At the DFT (r2SCAN) level, Bi5SbSe4Te5 (P3m1) (remark: doubtful: it includes the strain energy of another functional's geometry) shows a ΔE_f of -0.30 eV atom⁻¹.

According to rev-vdW-DF2, WMoS2Se2 (P-6m2) has a ΔE_f of -0.78 eV atom⁻¹.

According to DFT-PBEsol, PbSiGe2 (P-4m2) has a ΔE_f of 0.22 eV atom⁻¹.

At the r2SCAN+D3(BJ) level, Cd3SeTe2 (P3m1) shows a ΔE_f of -0.58 eV atom⁻¹.

According to SevenNet-0 (machine-learned potential), In2GeSiO7 (Cm) has a ΔE_f of -1.97 eV atom⁻¹.

At the MACE-MPA-0 (machine-learned potential) level, BiTiO3 (P4mm) (remark: doubtful: it includes the strain energy of another functional's geometry) shows a ΔE_f of -2.15 eV atom⁻¹.

According to optB88-vdW, SnS2 (I-42d) (remark: doubtful: it includes the strain energy of another functional's geometry) has a ΔE_f of -0.45 eV atom⁻¹. As measured, SnS2 (P-3m1) has a formation enthalpy of -40 kcal/mol (298 K).

At the vdW-DF-cx level, Ti7NiSi8 (Cm) (remark: doubtful: it includes the strain energy of another functional's geometry) shows a ΔE_f of -0.68 eV atom⁻¹.

At the DFT (r2SCAN) level, YInO3 (R32) shows a ΔE_f of -2.80 eV atom⁻¹.

According to DFT-PBEsol, Sn2ZrTiO6 (P4mm) has a ΔE_f of -2.41 eV atom⁻¹.

At the SevenNet-l3i5 (machine-learned potential) level, Ga4AsP3 (Amm2) shows a ΔE_f of -0.40 eV atom⁻¹.

According to RPBE, GeSi11 (C2) (remark: doubtful: it includes the strain energy of another functional's geometry) has a ΔE_f of 0.01 eV atom⁻¹.

According to DFT (LDA), InAl3N4 (P3m1) (remark: doubtful: it includes the strain energy of another functional's geometry) has a ΔE_f of -1.44 eV atom⁻¹.

According to r2SCAN+D3(BJ), beta-K2Hg3Ge2S8 (remark: doubtful: it includes the strain energy of another functional's geometry) has a ΔE_f of -0.69 eV atom⁻¹.

According to r2SCAN+rVV10, ScInO3 (R32) (remark: doubtful: it includes the strain energy of another functional's geometry) has a ΔE_f of -2.90 eV atom⁻¹.

At the DFT-PBE level, ReVS4 (P-3m1) (remark: doubtful: it includes the strain energy of another functional's geometry) shows a ΔE_f of -0.63 eV atom⁻¹.

According to PBE+D3, Sn2CGe (Pmn21) (remark: doubtful: it includes the strain energy of another functional's geometry) has a ΔE_f of 0.57 eV atom⁻¹.

At the PET-OMAD-S (machine-learned potential) level, C3Hf3N8 (Imm2) shows a ΔE_f of -0.25 eV atom⁻¹.

According to DFT-PBE, In2GaAlO6 (R3) (remark: doubtful: it includes the strain energy of another functional's geometry) has a ΔE_f of -1.90 eV atom⁻¹.

At the rev-vdW-DF2 level, TiPtSe4 (P-3m1) shows a ΔE_f of -0.75 eV atom⁻¹.

At the DFT-PBEsol level, NbC (P-6m2) shows a ΔE_f of -0.21 eV atom⁻¹. As measured, NbC (Fm-3m) has a formation enthalpy of -140.7 kJ/mol (298 K).

According to DFT-PBEsol, In4AlSb5 (R3m) has a ΔE_f of -0.07 eV atom⁻¹.

At the DFT-PBE level, a sheet of TaWTe4 shows a ΔE_f of -0.19 eV atom⁻¹.

According to BLYP, ScBi2AlO6 (R3) (remark: doubtful: it includes the strain energy of another functional's geometry) has a ΔE_f of -2.28 eV atom⁻¹.